Calculated properties

[HSE06@PBE] monoclinic K6BiSbS8 (Cm) (remark: doubtful): calculated widest gap in the density of states around E_F = 2.249 eV